{"compound": "ZnNiF6", "space_group": "R-3", "method": "r2SCAN+U", "Ni quadrupolar coupling constant C_Q (absolute value) [MHz]": 0.650, "highest NQR transition frequency for Ni [MHz]": 0.325, "fluorine electric field gradient (V_zz) [×10²¹ V/m²]": 23.3, "η_Q(F)": 0.22}
{"compound": "Ca1 Hf1 O8 P2", "space_group": "P-3m1, No. 164", "method": "r²SCAN", "Hf quadrupolar coupling constant C_Q (absolute value) [MHz]": 1255, "highest NQR transition frequency for Hf [MHz]": 269, "phosphorus electric field gradient (V_zz) [×10²¹ V/m²]": -4.28, "η_Q(P)": 0.00}
{"compound": "Nb1 Ti3 Zr1", "space_group": "C2/m, No. 12", "method": "r²SCAN", "Nb quadrupolar coupling constant C_Q (absolute value) [MHz]": 51.1, "highest NQR transition frequency for Nb [MHz]": 8.52}
{"compound": "Mo1 Ru2 V3", "space_group": "P4/mmm, No. 123", "method": "r²SCAN", "Ru quadrupolar coupling constant C_Q (absolute value) [MHz]": 31.9, "highest NQR transition frequency for Ru [MHz]": 9.56}
{"compound": "As1 Ce1 S1", "space_group": "Pnma, No. 62", "method": "r²SCAN", "S quadrupolar coupling constant C_Q (absolute value) [MHz]": 2.68, "highest NQR transition frequency for S [MHz]": 1.37}
{"compound": "Co1 Hf2 Ni1", "space_group": "P4/mmm, No. 123", "method": "r²SCAN", "Co quadrupolar coupling constant C_Q (absolute value) [MHz]": 10.5, "highest NQR transition frequency for Co [MHz]": 2.24, "nickel electric field gradient (V_zz) [×10²¹ V/m²]": -0.48, "η_Q(Ni)": 0.74, "Ni quadrupolar coupling constant C_Q (absolute value) [MHz]": 1.87, "highest NQR transition frequency for Ni [MHz]": 1.01}
{"compound": "Cl8 Mg1 Sn2 Sr1", "space_group": "P2/m, No. 10", "method": "r2SCAN+rVV10", "Mg quadrupolar coupling constant C_Q (absolute value) [MHz]": 0.795, "highest NQR transition frequency for Mg [MHz]": 0.211, "tin electric field gradient (V_zz) [×10²¹ V/m²]": 1.21, "η_Q(Sn)": 0.80}
{"compound": "Cu1 Pt1 Zn1", "space_group": "P3m1, No. 156", "method": "r²SCAN", "Zn quadrupolar coupling constant C_Q (absolute value) [MHz]": 16.4, "highest NQR transition frequency for Zn [MHz]": 4.93}
{"compound": "Nb2 Ni1 Zn1", "space_group": "P4/mmm, No. 123", "method": "r²SCAN", "Ni quadrupolar coupling constant C_Q (absolute value) [MHz]": 8.23, "highest NQR transition frequency for Ni [MHz]": 4.11, "zinc electric field gradient (V_zz) [×10²¹ V/m²]": -2.94, "η_Q(Zn)": 0.00, "Zn quadrupolar coupling constant C_Q (absolute value) [MHz]": 8.67, "highest NQR transition frequency for Zn [MHz]": 2.60}
{"compound": "Lu2 Mo1 O6", "space_group": "I41/acd, No. 142", "method": "r²SCAN", "Mo quadrupolar coupling constant C_Q (absolute value) [MHz]": 6.82, "highest NQR transition frequency for Mo [MHz]": 2.05}
{"compound": "Ba2Nb2TeO10", "space_group": "Pbca", "method": "r²SCAN", "Nb quadrupolar coupling constant C_Q (absolute value) [MHz]": 45.3, "highest NQR transition frequency for Nb [MHz]": 7.09, "tellurium electric field gradient (V_zz) [×10²¹ V/m²]": -14.1, "η_Q(Te)": 0.20}
{"compound": "RbNaMnCl4", "space_group": "P21/m", "method": "r2SCAN+U+rVV10", "Na quadrupolar coupling constant C_Q (absolute value) [MHz]": 1.51, "highest NQR transition frequency for Na [MHz]": 0.760, "manganese electric field gradient (V_zz) [×10²¹ V/m²]": 2.15, "η_Q(Mn)": 0.88, "Mn quadrupolar coupling constant C_Q (absolute value) [MHz]": 17.1, "highest NQR transition frequency for Mn [MHz]": 4.62}
{"compound": "Mg8PdCu2", "space_group": "Immm", "method": "r²SCAN", "Cu quadrupolar coupling constant C_Q (absolute value) [MHz]": 4.51, "highest NQR transition frequency for Cu [MHz]": 2.51}
{"compound": "Co1 In1 La4 Te1", "space_group": "Cmcm, No. 63", "method": "r²SCAN", "In quadrupolar coupling constant C_Q (absolute value) [MHz]": 24.8, "highest NQR transition frequency for In [MHz]": 4.05, "tellurium electric field gradient (V_zz) [×10²¹ V/m²]": -2.55, "η_Q(Te)": 0.96}
{"compound": "Ge1 Sb1 Te2 Y4", "space_group": "P2/m, No. 10", "method": "r2SCAN+rVV10", "Sb quadrupolar coupling constant C_Q (absolute value) [MHz]": 20.0, "highest NQR transition frequency for Sb [MHz]": 5.93}
{"compound": "ZrMoMn", "space_group": "Imma", "method": "r²SCAN", "Mo quadrupolar coupling constant C_Q (absolute value) [MHz]": 4.39, "highest NQR transition frequency for Mo [MHz]": 1.31, "manganese electric field gradient (V_zz) [×10²¹ V/m²]": -1.81, "η_Q(Mn)": 0.59, "Mn quadrupolar coupling constant C_Q (absolute value) [MHz]": 14.4, "highest NQR transition frequency for Mn [MHz]": 4.07}
{"compound": "Co1 P1 Sr1 Zn1", "space_group": "P4/nmm, No. 129", "method": "r2SCAN+rVV10", "Co quadrupolar coupling constant C_Q (absolute value) [MHz]": 15.7, "highest NQR transition frequency for Co [MHz]": 3.36, "zinc electric field gradient (V_zz) [×10²¹ V/m²]": 2.47, "η_Q(Zn)": 0.00, "Zn quadrupolar coupling constant C_Q (absolute value) [MHz]": 7.28, "highest NQR transition frequency for Zn [MHz]": 2.18}
{"compound": "Ga2 Mg4 Sr1", "space_group": "Cmmm, No. 65", "method": "r²SCAN", "Ga quadrupolar coupling constant C_Q (absolute value) [MHz]": 7.15, "highest NQR transition frequency for Ga [MHz]": 3.58}
{"compound": "TaNi5Cu2", "space_group": "I4/mmm", "method": "r²SCAN", "Cu quadrupolar coupling constant C_Q (absolute value) [MHz]": 0.952, "highest NQR transition frequency for Cu [MHz]": 0.476}
{"compound": "CaMg2Au4Ga", "space_group": "R-3m", "method": "r²SCAN", "Mg quadrupolar coupling constant C_Q (absolute value) [MHz]": 7.14, "highest NQR transition frequency for Mg [MHz]": 2.14, "gallium electric field gradient (V_zz) [×10²¹ V/m²]": -0.51, "η_Q(Ga)": 0.00, "Ga quadrupolar coupling constant C_Q (absolute value) [MHz]": 2.10, "highest NQR transition frequency for Ga [MHz]": 1.05}
{"compound": "C1 Hf1 Sb1 Ti1", "space_group": "P-3m1, No. 164", "method": "r²SCAN", "Ti quadrupolar coupling constant C_Q (absolute value) [MHz]": 8.33, "highest NQR transition frequency for Ti [MHz]": 1.79, "antimony electric field gradient (V_zz) [×10²¹ V/m²]": -21.0, "η_Q(Sb)": 0.00, "Sb quadrupolar coupling constant C_Q (absolute value) [MHz]": 276, "highest NQR transition frequency for Sb [MHz]": 82.7}
{"compound": "Sc3MnGa2", "space_group": "Cmmm", "method": "r²SCAN", "Ga quadrupolar coupling constant C_Q (absolute value) [MHz]": 5.60, "highest NQR transition frequency for Ga [MHz]": 2.89}
{"compound": "Cu1 Ti3 Zn2", "space_group": "P4/mmm, No. 123", "method": "r²SCAN", "Zn quadrupolar coupling constant C_Q (absolute value) [MHz]": 12.8, "highest NQR transition frequency for Zn [MHz]": 3.85}
{"compound": "La1 N3 Ta1", "space_group": "C2/m, No. 12", "method": "r²SCAN", "Ta quadrupolar coupling constant C_Q (absolute value) [MHz]": 899, "highest NQR transition frequency for Ta [MHz]": 189}